Computed values

| formula | system | theory | remark | result |
|---|---|---|---|---|
| the aqueous cleavage of the Si-C bond of Si(OH)2F-CH2SiH3 (a cluster model of SiC or SiCO) by HF2⁻ | 3 further explicit waters, etchant at 1 mol/L, associative path | PBE0-D3(BJ)/SMD//B3LYP-D4 | this method missed its lab check | Gibbs energy of activation at 25 °C taken as the largest increase from the reactants or any preceding minimum 140.6 kJ mol⁻¹; log10 of the pseudo-first-order Eyring rate constant per bond in s⁻¹ at 25 °C and 1 mol/L etchant -11.8 |
| a single Mo adatom at a close-packed step, with Sb in every second site of its edge, of Mo(110) | - | transition-state theory on RPBE with r2SCAN+rVV10's prefactor | the same calculation in r2SCAN+rVV10 missed its lab check on barriers; the adatom is metastable, as it's lower once it enters or rearranges the surface; the added element's arrangement is assumed | hop-over (roll-over) step-descent rate per path at 25 °C 2e-35 s⁻¹; hop-over (roll-over) step-descent rate per path at 100 °C 6.2e-26 s⁻¹; hop-over (roll-over) step-descent rate per path at 250 °C 4.2e-15 s⁻¹; hop-over (roll-over) step-descent rate per path at 400 °C 4.3e-09 s⁻¹ |
| monoclinic gallium(III) oxide | Cu_Ga center, oct. Ga site, charge state 0, 2S = 2 | PBEsol | - | on-site spring constant k_min of copper in the most compliant direction 13.5 eV/Å²; intermediate principal value of the onsite force-constant tensor Φii of the copper atom 18.2 eV/Å²; maximum principal value of the onsite force-constant tensor Φii of the copper atom 18.8 eV/Å² |
| SnI4-adsorbed hydroxylated α-Al2O3 (0001) surface, 15.3 bridging OH groups/nm² | 0.73 intact molecules per nm² | RPBE-D3//r2SCAN+rVV10 | not checked against measurements | E_slab+ads − E_slab − E_ads,free -0.76 eV |
| SiCl2CH2CHCH2* dissociation into CH2CHCH2* and SiCl2* on the Co/Si-terminated CoSi(100) surface | - | RPBE//rev-vdW-DF2 | not checked against measurements | reaction energy with each species adsorbed separately 0.46 eV |
| Si3H8* dissociation to SiH3SiH2* + SiH3* on CoSi2(111)-Si | - | harmonic transition-state theory on RPBE//rev-vdW-DF2 | a bond is so stretched that an adsorbate may be little more than its pieces | log10(k_rev/s⁻¹) at 300 °C, per site at unit coverages -8.0 |
| free pair of neutral phosphorus and sulfur atoms | lowest electronic state found, unrestricted calculation | scalar-relativistic r2SCAN | - | number of excess majority-spin electrons at a distance of 1.5 Å 1; number of excess majority-spin electrons at a distance of 1.6 Å 1; number of excess majority-spin electrons at a distance of 1.8 Å 1 |
| perovskite polymorph of CaZrO3 | (110)-oriented film under +2% biaxial strain, Pnma phase, pseudocubic axes with a ≤ b | LDA | the same calculation in PBEsol on the r2SCAN+rVV10 structure missed its lab check | electronic dielectric constant along a 4.71; electronic dielectric constant ε∞ along b 4.71; high-frequency relative permittivity parallel to the c axis 4.65 |
| InMe3 adsorbed on amorphous SiO2 with 2.1 OSiMe3 and 2.1 OH per nm² | coverage 0.69 per nm², intact | r2SCAN+rVV10 | distant slab atoms move, so it may depend on the cell's size; one small patch, and a learned potential made the glass; the surface is metastable, as it has a lower form | Bader net charge on the adsorbed molecule or its fragments -0.02 e; vacuum level shift upon adsorption 0.27 eV |
| the aqueous cleavage of the Si-O bond of Si(OH)3-OH by water (helped by H3PO4) | 3 further explicit waters, etchant at 1 mol/L, associative path | LC-ωPBE-D3(BJ)/SMD//B3LYP-D4 | this method missed its lab check; the change with temperature is unreliable | log10 of the pseudo-first-order Eyring rate constant per bond in s⁻¹ at 80 °C and 1 mol/L etchant -0.4; log10 of the pseudo-first-order Eyring rate constant per bond in s⁻¹ at 160 °C and 1 mol/L etchant 0.1 |
| dissociative attachment of a free electron to an isolated SbBr molecule producing Sb and Br⁻ | - | PBE0-D3(BJ)//ωB97X-D3(BJ) | not checked against measurements | 0 K thermochemical threshold energy -0.55 eV |
| SiH2OC(CH3)(CHC(CH3)(O)) adsorbed on Ru(0001) | - | r2SCAN+rVV10//rev-vdW-DF2 | the same calculation in rev-vdW-DF2 missed its lab check | reaction energy of formation from gaseous CH4, H2O, SiH4 and H2 1.55 eV |
| gaseous C2F5CH2OH | name: 2,2,3,3,3-pentafluoro-1-propanol | binary-encounter-Bethe (BEB) theory on Hartree-Fock orbitals with an ωB97M-V threshold | - | peak electron-impact TICS 11.0 Å² |
| wz-GaN with a cation-site Dy concentration of 33.3% | unstressed single-domain crystal, disorder represented by a single Ga32Dy16N48 quasirandom cell | PBEsol | the same calculation in r2SCAN+rVV10 missed its lab check | piezoelectric strain constant d33 16.0 pm/V; piezoelectric strain constant d31 -7.0 pm/V; piezoelectric strain constant d15 -5.6 pm/V; d33,f of a substrate-clamped film along the c axis 8.32 pm/V |
| grain-boundary Ag in fcc Cu, S11 (113)[1-10] symmetric tilt boundary | on a Cu site at a distance of 1.2 Å from the grain boundary plane, 1 solute atom per 0.85 nm² of boundary | r2SCAN | this method missed its lab check | segregation energy relative to a substitutional site in bulk Cu (negative = favorable segregation) -0.13 eV |
| gas-phase dissociative ionization e⁻ + InMe(nBu) → InMe⁺ + nBu + 2 e⁻ | - | B2GP-PLYP-D3(BJ)//ωB97X-D3(BJ) | not checked against measurements | 0 K thermochemical threshold energy 8.19 eV |
| amorphous InGaZnO_x (In/Ga/Zn molar ratio 1/1/4) | Zn atom (bonded to 4 O; 2.87 Å from the defect) at interstitial H (charge -1; as a hydroxyl; nearest metals Zn at 2.2 Å, Zn at 2.3 Å, In at 2.5 Å, Zn at 2.7 Å and Zn at 2.9 Å) | LAK on r2SCAN geometries | such values missed their lab check; a learned potential made the glass; metals trap two of the electrons, and in HSE06 such forms are almost never as stable as charge +1; includes a lasting rearrangement of the glass | ⁶⁷Zn quadrupolar coupling constant C_Q 38.6 MHz |
| the Σ85 (13 1 0)[001] symmetric tilt grain boundary in bcc W | - | r2SCAN | not checked against measurements | ideal fracture energy referenced to plain, relaxed crystal surfaces 7.04 J m-2; Griffith work of fracture of the perfect crystal on the boundary planes 8.70 J m-2 |
| H-terminated Si(110) except at the reaction site | reaction GeH3* + H* → GeH2* + H2(g) (elimination from an adsorbed fragment; the group's H leaves with the other site's H) at two bonded surface atoms (Si-GeH3 and Si-H), surface cell area 1.25 nm² | r2SCAN+rVV10 | - | change in activation barrier due to zero-point energy -0.09 eV |
| low-density a-InGaZnO4 (ρ = 4.75 g/cm³) | O atom (bonded to 2 In and 1 Zn at 1.93 to 2.12 Å), defect-free, melt-quenched sample 4 | r2SCAN | such values missed their lab check; a learned potential made the glass | oxygen-17 quadrupolar coupling C_Q 5.12 MHz; quadrupole asymmetry parameter η 0.04 |
| gaseous HSCH2CH2SH | name: 1,2-ethanedithiol | CCSD(T)//ωB97X-D3(BJ) | - | VIE 9.40 eV; adiabatic ionisation energy 8.65 eV |
| interstitial H in a stack of a-SiO2 between Ru(0001) electrodes, O-enriched by 1.1 per nm² | interface #1, 1.1 Å from the electrode's outermost atomic layer, 10.5×10¹³/cm² | HSE06 | one site in one model; run without spin; only its sign was checked against measurements | change in electron barrier height, ΔΦB,n (positive = higher EWF) 0.03 eV |
| AlCpI2 adsorbed on Al-terminated γ-TiAl(110) | - | rev-vdW-DF2 | some starts fell apart, so it may be short-lived | maximum Al–I bond distance in the adsorbate 2.85 Å |
| WF6 on clean C54-TiSi2(001) | coverage 0.64 per nm², reacted: split into WF4 (on Si and Ti), F (on Si and Ti) and F (on Ti), 2 W-F bonds opened | rev-vdW-DF2 | not checked against measurements; the thin slab distorts; the surface is metastable, as it has a lower form; other products may be lower | ΔE_ads, reactive, from the gas phase (exothermic < 0) -4.82 eV |